Calculated properties

amorphous In-Ga-Zn oxide (In:Ga:Zn = 2:1:1), O atom (bonded to 2 In and 2 Zn at 2.00 to 2.18 Å), defect-free, quenched sample 5 / HSE06 on r2SCAN geometries (remark: such values missed their lab check; a learned potential made the glass) / ¹⁷O quadrupole coupling constant (C_Q): -2.76 MHz
amorphous InGaZnO4 of low density (5.53 g/cm³), O atom (bonded to 2 In and 1 Ga at 1.86 to 2.13 Å), defect-free, quenched sample 2 / HSE06 on r2SCAN geometries (remark: such values missed their lab check; a learned potential made the glass) / ¹⁷O quadrupole coupling constant (C_Q): 5.20 MHz
amorphous In-Ga-Zn oxide (In:Ga:Zn = 2:2:1), O atom (bonded to 1 Ga and 2 Zn at 1.86 to 1.97 Å), defect-free, quenched sample 5 / r2SCAN with semicore states (remark: such values missed their lab check; a learned potential made the glass) / ¹⁷O quadrupole coupling constant (C_Q): 2.89 MHz
amorphous Ga-Zn mixed oxide with a molar Ga-to-Zn ratio of 5:1, O atom (bonded to 3 Ga; 2.50 Å from the defect) at an O vacancy holding one H (charge -1; as H on metal; the missing O was bonded to 2 Ga and 1 Zn; nearest metals Ga at 1.2 Å, Ga at 1.8 Å, Zn at 2.5 Å, Ga at 3.3 Å and Ga at 3.3 Å) / HSE06 on r2SCAN geometries (remark: such values missed their lab check; a learned potential made the glass; metals trap two of the electrons, and in HSE06 such forms are almost never as stable as charge +1) / ¹⁷O quadrupole coupling constant (C_Q): 5.38 MHz
amorphous In-Ga mixed oxide with a molar In-to-Ga ratio of 1:1, O atom (bonded to 2 In and 1 Ga at 1.83 to 2.12 Å) (the lower in coupling of 2 such), defect-free, quenched sample 4 / LAK on r2SCAN geometries (remark: such values missed their lab check; a learned potential made the glass) / ¹⁷O quadrupole coupling constant (C_Q): 3.02 MHz
amorphous indium gallium zinc oxide with an atomic ratio of In:Ga:Zn = 2:1:3, O atom (bonded to 1 In, 1 Ga and 2 Zn at 1.84 to 2.19 Å) (the higher in coupling of 2 such), defect-free, quenched sample 2 / HSE06 on r2SCAN geometries (remark: such values missed their lab check; a learned potential made the glass) / ¹⁷O quadrupole coupling constant (C_Q): 2.24 MHz
amorphous indium gallium zinc oxide with an atomic ratio of In:Ga:Zn = 5:1:6, O atom (bonded to 2 In and 2 Zn; to 1 In and 2 Zn without the defect; 3.14 Å from the defect) at an O vacancy (charge +2; the missing O was bonded to 2 In and 1 Ga; nearest metals In at 2.2 Å, Ga at 2.5 Å, Zn at 3.2 Å, Zn at 3.3 Å and In at 3.3 Å) / LAK on r2SCAN geometries (remark: such values missed their lab check; a learned potential made the glass; includes a lasting rearrangement of the glass; the sign means little, as η is near 1) / ¹⁷O quadrupole coupling constant (C_Q): -2.71 MHz
amorphous In-Ga-Zn oxide (In:Ga:Zn = 5:1:3), O atom (bonded to 3 In; 2.69 Å from the defect) at an O vacancy (charge +2; the missing O was bonded to 4 In; nearest metals In at 2.1 Å, In at 2.4 Å, In at 2.5 Å, In at 2.6 Å and Zn at 3.7 Å) / LAK on r2SCAN geometries (remark: such values missed their lab check; a learned potential made the glass) / ¹⁷O quadrupole coupling constant (C_Q): 4.56 MHz
amorphous In-Ga-Zn oxide (In:Ga:Zn = 3:1:2), O atom (bonded to 3 In and 1 Zn at 2.07 to 2.36 Å), defect-free, quenched sample 5 / HSE06 on r2SCAN geometries (remark: such values missed their lab check; a learned potential made the glass) / ¹⁷O quadrupole coupling constant (C_Q): -3.21 MHz
amorphous In-Zn oxide (In:Zn = 1:1), O atom (bonded to 3 In and 1 Zn; 3.67 Å from the defect) at an O vacancy (charge +2; the missing O was bonded to 4 In; nearest metals In at 2.1 Å, In at 2.3 Å, In at 2.6 Å, In at 2.7 Å and Zn at 3.0 Å) / r²SCAN (remark: such values missed their lab check; a learned potential made the glass; includes a lasting rearrangement of the glass) / ¹⁷O quadrupole coupling constant (C_Q): 2.57 MHz / electric-field-gradient (EFG) asymmetry η: 0.56
amorphous In-Ga mixed oxide with a molar In-to-Ga ratio of 3:1, O atom (bonded to 2 In and 1 Ga; 3.48 Å from the defect) at interstitial H (charge -1; as a hydroxyl; nearest metals Ga at 2.5 Å, Ga at 2.5 Å, In at 2.5 Å, In at 2.6 Å and In at 2.7 Å) / HSE06 on r2SCAN geometries (remark: such values missed their lab check; a learned potential made the glass; metals trap two of the electrons, and in HSE06 such forms are almost never as stable as charge +1) / ¹⁷O quadrupole coupling constant (C_Q): 4.77 MHz
amorphous indium gallium zinc oxide with an atomic ratio of In:Ga:Zn = 3:2:1, O atom (bonded to 2 In and 1 Ga; 3.30 Å from the defect) at interstitial H (charge +1; as a hydroxyl; nearest metals In at 2.4 Å, In at 2.6 Å, Ga at 2.6 Å, Ga at 2.6 Å and Zn at 2.7 Å) / HSE06 on r2SCAN geometries (remark: such values missed their lab check; a learned potential made the glass) / ¹⁷O quadrupole coupling constant (C_Q): 5.05 MHz
a-Ga2O3, O atom (bonded to 3 Ga at 1.82 to 1.93 Å), defect-free, quenched sample 2 / HSE06 on r2SCAN geometries (remark: such values missed their lab check; a learned potential made the glass) / ¹⁷O quadrupole coupling constant (C_Q): 6.60 MHz
amorphous In-Ga mixed oxide with a molar In-to-Ga ratio of 1:2, O atom (bonded to 1 In and 3 Ga at 1.89 to 2.55 Å), defect-free, quenched sample 1 / r2SCAN with semicore states (remark: such values missed their lab check; a learned potential made the glass) / ¹⁷O quadrupole coupling constant (C_Q): 1.77 MHz
amorphous In-Zn oxide (In:Zn = 2:1), O atom (bonded to 3 In; 3.99 Å from the defect) at interstitial H (charge -1; as a hydroxyl; nearest metals In at 2.3 Å, Zn at 2.3 Å, In at 2.4 Å, In at 2.5 Å and In at 2.9 Å) / r²SCAN (remark: such values missed their lab check; a learned potential made the glass; it may ionize in a larger cell; metals trap two of the electrons, and in HSE06 such forms are almost never as stable as charge +1; includes a lasting rearrangement of the glass) / ¹⁷O quadrupole coupling constant (C_Q): 3.94 MHz / electric-field-gradient (EFG) asymmetry η: 0.53
amorphous In-Zn mixed oxide with a molar In-to-Zn ratio of 1:2, O atom (bonded to 2 In and 2 Zn at 1.94 to 2.24 Å), defect-free, quenched sample 1 / r²SCAN (remark: such values missed their lab check; a learned potential made the glass) / ¹⁷O quadrupole coupling constant (C_Q): 1.32 MHz / electric-field-gradient (EFG) asymmetry η: 0.60
amorphous indium gallium zinc oxide with an atomic ratio of In:Ga:Zn = 4:2:3, O atom (bonded to 2 In and 2 Zn at 2.00 to 2.19 Å), defect-free, quenched sample 5 / r²SCAN (remark: such values missed their lab check; a learned potential made the glass) / ¹⁷O quadrupole coupling constant (C_Q): 2.49 MHz / electric-field-gradient (EFG) asymmetry η: 0.54
amorphous indium gallium zinc oxide with an atomic ratio of In:Ga:Zn = 1:1:2, O atom (bonded to 2 In and 2 Zn; 3.17 Å from the defect) at an O vacancy (charge 0; the missing O was bonded to 2 In and 2 Zn; nearest metals Zn at 1.7 Å, In at 1.8 Å, In at 2.5 Å, Zn at 2.6 Å and Zn at 3.5 Å) / r²SCAN (remark: such values missed their lab check; a learned potential made the glass; the sign means little, as η is near 1) / ¹⁷O quadrupole coupling constant (C_Q): -0.99 MHz / electric-field-gradient (EFG) asymmetry η: 0.90
amorphous In-Ga-Zn oxide (In:Ga:Zn = 3:1:1), O atom (bonded to 2 In and 1 Zn at 1.97 to 2.26 Å), defect-free, quenched sample 2 / HSE06 on r2SCAN geometries (remark: such values missed their lab check; a learned potential made the glass) / ¹⁷O quadrupole coupling constant (C_Q): 3.73 MHz
amorphous indium gallium zinc oxide with an atomic ratio of In:Ga:Zn = 1:1:4, O atom (bonded to 4 Zn; 2.98 Å from the defect) at an O vacancy holding one H (charge -1; as H on metal; the missing O was bonded to 1 In, 1 Ga and 2 Zn; nearest metals Zn at 1.6 Å, In at 1.6 Å, Zn at 2.1 Å, Zn at 2.4 Å and Ga at 2.9 Å) / LAK on r2SCAN geometries (remark: such values missed their lab check; a learned potential made the glass; it may ionize in a larger cell; metals trap two of the electrons, and in HSE06 such forms are almost never as stable as charge +1) / ¹⁷O quadrupole coupling constant (C_Q): -2.38 MHz
amorphous In-Ga-Zn oxide (In:Ga:Zn = 1:3:2), O atom (bonded to 1 In and 2 Ga; 3.37 Å from the defect) at an O vacancy holding one H (charge -1; as H on metal; the missing O was bonded to 2 In and 1 Ga; nearest metals Ga at 1.8 Å, In at 1.8 Å, In at 2.0 Å, Ga at 3.2 Å and Ga at 3.2 Å) / LAK on r2SCAN geometries (remark: such values missed their lab check; a learned potential made the glass; it may ionize in a larger cell; metals trap two of the electrons, and in HSE06 such forms are almost never as stable as charge +1) / ¹⁷O quadrupole coupling constant (C_Q): 4.13 MHz
a-In2O3, O atom (bonded to 4 In; 3.91 Å from the defect) at interstitial H (charge -1; as H on metal; nearest metals In at 1.9 Å, In at 1.9 Å, In at 2.7 Å, In at 2.7 Å and In at 3.4 Å) / r²SCAN (remark: such values missed their lab check; a learned potential made the glass; usually not the lowest form at this charge; includes a lasting rearrangement of the glass) / ¹⁷O quadrupole coupling constant (C_Q): -1.50 MHz / electric-field-gradient (EFG) asymmetry η: 0.43
amorphous In-Ga mixed oxide with a molar In-to-Ga ratio of 1:5, O atom (bonded to 1 In and 3 Ga; 2.96 Å from the defect) at interstitial H (charge -1; as a hydroxyl; nearest metals Ga at 2.5 Å, In at 2.5 Å, Ga at 2.5 Å, Ga at 2.8 Å and In at 2.9 Å) / LAK on r2SCAN geometries (remark: such values missed their lab check; a learned potential made the glass; metals trap two of the electrons, and in HSE06 such forms are almost never as stable as charge +1) / ¹⁷O quadrupole coupling constant (C_Q): -2.14 MHz
amorphous indium gallium zinc oxide with an atomic ratio of In:Ga:Zn = 1:2:1, O atom (bonded to 1 In, 1 Ga and 1 Zn; 2.37 Å from the defect) at an O vacancy holding two H (charge 0; as two H on metals; the missing O was bonded to 3 In; nearest metals In at 2.1 Å, In at 2.1 Å, In at 2.1 Å, Ga at 3.2 Å and Zn at 3.7 Å) / HSE06 on r2SCAN geometries (remark: such values missed their lab check; a learned potential made the glass) / ¹⁷O quadrupole coupling constant (C_Q): 5.65 MHz